DFT results

| compound | symmetry | system | functional | remark | result |
|---|---|---|---|---|---|
| Mg-doped Σ9 (114)[1-10] symmetric tilt grain boundary in bcc Mo | - | replacing molybdenum 1.9 Å from the grain-boundary plane, one solute atom for every 0.84 nm² | DFT (r2SCAN) | this method missed its lab check | E_seg relative to a substitutional site in bulk Mo (negative if bound) -0.13 eV |
| bare Pt(111) slab | - | MoO2Cl2 adsorbed on a full inhibitor layer of aniline (bound by aniline → aniline*; 1.8 per nm²), A = 1.67 nm² per cell | optB88-vdW//r2SCAN+rVV10 | not checked against measurements | adsorption energy of the intact molecule, negative when bound -1.27 eV |
| BCl3 on α-cristobalite SiO2(101) with 4.9 F/nm² | - | associative (non-dissociative) adsorption at 0.61 nm⁻² | r2SCAN+rVV10 | - | surface distortion energy 0.00 eV; ΔE_def of the adsorbate 0.00 eV; adsorbate-surface interaction energy E_int at the adsorbed geometry -0.35 eV; nonlocal dispersion contribution to the adsorption energy -0.22 eV; ΔZPE_ads 0.01 eV; maximum harmonic frequency of the adsorbate 962 cm⁻¹ |
| Ga atom dissolved interstitially in amorphous In2O3 | - | midgap Fermi level | PBEsol on r2SCAN geometries | not checked against measurements; a learned potential made the glass | q of the most stable charge state 3 e |
| solid Sn(C6H11)3Cl (C6H11 has SMILES [CH-]1CCCCC1) | - | P21/c phase, molecular solid, 4 formula units in each primitive cell | rev-vdW-DF2 | this method missed its lab check on differences between like compounds; the crystal's structure is less sure, from a coarse mesh; this functional's sublimation energies depend on the pseudopotentials | ΔE_sub (static, no vibrations) 144.6 kJ/mol; estimated sublimation enthalpy ΔH_sub at 298 K (static ΔE_sub − 2RT) 139.6 kJ/mol; crystal dissociation energy into unrelaxed monomers 162.5 kJ/mol; energy change upon gas-phase geometry optimization of a molecule extracted from the crystal -17.9 kJ/mol |
| NbAs | I41md | free-standing 0.59 nm thick (001) film, 4 atomic layers, unlike faces with the top one Nb-terminated, with 8.3 H atoms/nm² adsorbed in an ordered layer on the top face, 300 K, current along the less conductive in-plane <100> axis | RPBE on rescaled r2SCAN geometries | not checked against measurements; functionals differ widely on its moments | ballistic conductance per width G/W at -0.2 eV relative to the Fermi level 3.25 G₀/nm; ballistic conductance per width G/W at -0.1 eV relative to the Fermi level 3.05 G₀/nm; ballistic conductance per width G/W at +0.1 eV relative to the Fermi level 2.15 G₀/nm; ballistic conductance per width G/W at +0.2 eV relative to the Fermi level 2.32 G₀/nm |
| gaseous Al(SiH3)2⁺ | - | singlet, cation of: bis(silyl)aluminium | ωB97X-D3(BJ) | - | Al Hirshfeld charge 0.68 e; Hirshfeld charge on each silyl ligand 0.16 e |
| crystalline silicon (Fd-3m) doped to 1.5×10²¹ cm⁻³ with substitutional indium (3.12 atomic percent) | - | neutral impurities periodically arranged on sites of -43m symmetry, cell dimensions from r2SCAN for the undoped crystal | DFT (r2SCAN) | not checked against measurements | ⟨dNN⟩ around In 2.521 Å; off-site displacement of the indium atom 0.00 Å; mean undoped-host bond length at the substitution site 2.357 Å |
| (0001) Al0.25Ga0.75N capped with Al2O3 | - | O atom (bonded to 3 Al at 1.86 to 1.91 Å; 2.4 Å from the defect's centre; 1.3 Å into the amorphous Al2O3 from the interface at the N face (000-1) of Al0.25Ga0.75N) at an O vacancy (charge +2; 3.2 Å into the amorphous Al2O3 from the interface at the N face (000-1) of Al0.25Ga0.75N) in a stack | r2SCAN ΔSCF on HSE06 geometries | atoms' shifts narrowly missed their lab check; one small model of the interface; the glass has partly ordered; includes a wider rearrangement of the stack; atoms move off their sites; not converged with the cell's size | O 1s binding energy shift with respect to the same atom without the defect 0.74 eV |
| Ta | Im-3m | substitutional molybdenum (Mo(Ta)) | DFT (r2SCAN) | - | Ω_rel (supercell size: 216 sites) -2.8 Å³; shortest defect–Ta distance 2.80 Å; Bader charge on the Mo point-defect atom -0.65 e |
| the gas-phase ion-pair formation e⁻ + TeOF3 → TeOF2⁺ + F⁻ + e⁻ | - | - | B2GP-PLYP-D3(BJ)//ωB97X-D3(BJ) | not checked against measurements | thermodynamic threshold energy at 0 K 9.52 eV |
| Si | Fd-3m | (111) cleavage with Ge replacing Si atoms at the fracture plane, Ge coverage 1.95 atoms nm⁻² or 1 per 4 primitive 1×1 cells, no net cell charge, cleavage through a 2.36 Å interlayer gap | DFT (r2SCAN) | not checked against measurements; may depend on the slab's thickness; less certain, as the guest may lift the face's reconstruction | E_seg per Ge atom (bulk → relaxed cleavage surface, negative values weaken cohesion) -0.23 eV; change in relaxed work of separation ΔW_sep/W_sep,0 relative to the pure crystal -2.3 %; Griffith work of fracture after relaxation (both fracture surfaces together) 2.96 J m⁻² |
| amorphous Al2O3 with 7.2 OH per nm² | - | reaction O-[C3H9Si]* + MoO2Cl2 → O-MoOCl2(O[C3H9Si])* at a full inhibitor layer of (diethylamino)trimethylsilane (bound by SiMe3(NEt2) + H* → SiC3H9* + C4H11N; 2.7 per nm²), 1.11 nm² cell | rev-vdW-DF2//r2SCAN+rVV10 | not checked against measurements; one patch of a glass that a learned potential made; the slab has a lower form | ΔE‡ relative to the separated reactants 0.92 eV; activation energy Ea referenced to the adsorbed state 1.30 eV; reaction energy from the separated reactants to the adsorbed products -0.34 eV |
| conversion of adsorbed Al(C2H5)3 and adsorbed RuCl2(CO)3 into adsorbed Al(C2H5)3Cl and adsorbed RuCl(CO)3 on Al-terminated RuAl(100) | - | - | harmonic transition-state theory on optB88-vdW//rev-vdW-DF2 | the same calculation in rev-vdW-DF2 missed its lab check on barriers; a pose with a barely broken bond is lower; only an estimate, as no saddle converged | log10 of the backward rate constant in site⁻¹ s⁻¹ at 300 °C and unit coverages 5.6 |
| unmodified copper (100) | - | ordered monolayer of the amine C18H39N (R-NH2 → RNH2*, R = octadecyl), molecular coverage 3.94 nm⁻², 1 per periodic cell | rev-vdW-DF2 | this kind of calculation missed its lab check; such changes were mostly too negative | work-function modification Δϕ due to the coating -2.40 eV |
| an isolated pair of neutral Tl and Pb atoms | - | lowest electronic state found, relative to the separate atoms | scalar-relativistic ωB97M-V | not checked against measurements | V(r = 1 Å) 430.5 eV; V(r = 1.1 Å) 277.0 eV |
| In–O bond cleavage in InF2(H2O)-OIn(OH)2(H2O) (a cluster model of In2O3) by HCl in aqueous solution | - | pathway via initial coordination of the entering group to the metal, an alternative to the lowest one located, 3 additional explicit waters, preassembled etchant at 1 mol/L | PBE0-D3(BJ)/SMD//B3LYP-D4 | this method missed its lab check; the metal has fewer neighbors than in many solids, so may react far more easily than its film; the metal may hold too few waters; ωB97M-V's barriers on metals are below measured ones; forms with a further bridge, which can be much lower, were left out | Gibbs free energy barrier at 25 °C (largest rise from the reactants or any preceding minimum) 48.2 kJ/mol |
| MoP | P-6m2 | free-standing 0.81 nm diameter [10-10] nanowire, 20 atoms per repeat, as Mo10P10, 300 K, current along the wire | DFT (r2SCAN) | not checked against measurements; partly reconstructed from the ideal cut; another spin state competes | Sharvin conductance at a Fermi-level offset of -0.2 eV 1.80 G₀; Sharvin conductance at a Fermi-level offset of -0.1 eV 1.69 G₀; Sharvin conductance at a Fermi-level offset of +0.1 eV 0.905 G₀; Sharvin conductance at a Fermi-level offset of +0.2 eV 1.25 G₀ |
| Si–N bond cleavage in Si(NH2)3-NHSi(CH3)3 (a cluster model of SiCN) by H3PO4 in aqueous solution | - | plus 3 explicit H2O, etchant conc. 1 M, proceeding associatively | ωB97M-V/C-PCM//B3LYP-D4 | this method missed its lab check | relative Gibbs energy of intermediate 4 (adduct, 25 °C, separated reactants taken as zero) -37.8 kJ/mol; ΔG(TS5) vs. separated reactants (H transfer, 25 °C) -36.0 kJ/mol; G_rel of the 5th intermediate (adduct, T = 25 °C, referenced to separated reactants) -31.0 kJ/mol; Gibbs energy of the sixth transition state relative to the separated reactants (Si-O forms, 25 °C) -0.3 kJ/mol; free energy of the sixth intermediate, an adduct, with respect to the isolated reactants at 25 °C -71.0 kJ/mol; Gibbs energy of the seventh transition state relative to the separated reactants (H transfer, 25 °C) -29.4 kJ/mol |
| electron-impact fragmentation of SiCl3 gas into the cation SiCl2⁺ and the atomic anion Cl⁻ | - | - | PBE0-D3(BJ)//ωB97X-D3(BJ) | not checked against measurements | thermodynamic threshold energy at 0 K 8.93 eV |
| Mo2N | I41/amd | randomly distributed substitutional H on N sites, 36% of N sites, equivalent to 12.0 per 100 total lattice sites | DFT (PBEsol) | the perfect host distorts too; even the perfect host changes shape in PBEsol, so it may not keep this structure | root-mean-square displacement of atoms from their ideal lattice positions 0.07 Å; largest principal strain against the perfect crystal at equal volume (in any cell, uncertain by up to 2 points) 1.3 % |
| antipolar orthorhombic (Pbca) Hf0.5Zr0.5O2 with Sn on 18.8% of the cation sites | - | stress-free, one quasi-random Hf13Zr13Sn6O64 cell | HSE06 on r2SCAN+rVV10 geometries | not checked against measurements | energy referenced to the polar Pca21 structure 3.3 meV per formula unit |
| solid phase of La(C5H5)3 | - | molecules joined by long bonds, space group P21/c, 8 formula units per primitive cell, hypothetical packing copied from the Ho analogue | rev-vdW-DF2 | this method missed its lab check on differences between like compounds; this functional's sublimation energies depend on the pseudopotentials | ΔE_sub (static, no vibrations) 153.3 kJ/mol; estimated sublimation enthalpy ΔH_sub at 298 K (static ΔE_sub − 2RT) 148.4 kJ/mol; crystal dissociation energy into unrelaxed monomers 169.7 kJ/mol; energy change upon gas-phase geometry optimization of a molecule extracted from the crystal -16.4 kJ/mol |
| W atom dissolved interstitially in amorphous TaB2 | - | largest interstitial voids as initial sites, relaxed, arithmetic mean over sites | DFT (r2SCAN) | a learned potential made the glass | net Bader charge on W in the relaxed resting position 0.66 e; Bader volume of W at its equilibrium site 13.3 Å³; atomic magnetic moment of W at a local energy minimum 0.0 μB; relaxed NN distance around W 2.17 Å |